Computed values

orthorhombic V2WGe2Si4 [C222] was studied in PBEsol, where its volume equals 13.3 Å³/atom.